Calculated properties

crystal, space group, system, theory, remark, result, experiment
hexagonal WC, P-6m2, "(10-11) surface, ending in W over C", DFT (r2SCAN), -, workfunction 4.09 eV, WC (P-6m2): work function 4.3 eV
MnFeGa, Pnma, "(101) surface, ending in Ga over Mn", DFT (r2SCAN), -, surface formation energy 1.74 J/m2, -
rhombohedral NaErS2, "R-3m, #166", Fe substitutional on Er, hybrid DFT (HSE06), 4f levels left out, (+/0) donor level above the valence band 0.06 eV; (+/0) donor level below the conduction band 3.19 eV; (0/−) acceptor level above the valence band 1.40 eV; (0/−) acceptor level below the conduction band 1.85 eV, -
monoclinic InSb2S4Cl, "C2/m, #12", "F substitutional on S, 4i position, fractional coordinates 0.29, 0, 0.65", r²SCAN+rVV10 with HSE06 band edges, -, (+/−) transition level above the valence band 1.91 eV; (+/−) transition level below the conduction band 0.29 eV, -
tetragonal bismuth copper oxyselenide, "P4/nmm, #129", "O on the Se site, growth conditions giving the lowest defect formation energy", r²SCAN with HSE06 band edges, -, defect formation energy with EF halfway between the VBM and CBM 0.99 eV, -
Ba2MnSi2O7, C2/c, "(110) surface, ending in O over O and BaSi", r²SCAN+U, -, computed surface electronic gap 3.10 eV, -
monoclinic IGZO, "P2/m, #10", "Hf-vacancy pair (Hf_In–V_O), ordered alloy", hybrid DFT (HSE06), -, E_bind for Fermi energy at the valence band edge (isolated defects minus complex) -0.44 eV; E_bind for Fermi energy at mid-gap (isolated defects minus complex) -0.44 eV; E_bind for Fermi energy at the conduction band edge (isolated defects minus complex) -0.33 eV; E_bind for neutral defects (isolated defects minus complex) -0.33 eV, -
C15 HfW2, -, "(100) surface, Hf-terminated, with 2 W beneath", DFT (r2SCAN), -, workfunction 3.80 eV, -